[hybrid DFT (HSE06)] CuFeHf₂ in P4/mmm, (110) face, 6.6 Å film (remark: doubtful): work function φ = 3.96 eV
[r²SCAN-L] MnCa₃N₃ in Cmcm, neutral point defect V_N (6-fold site), 56-atom cell: largest on-site spin moment = 2.074 μ_B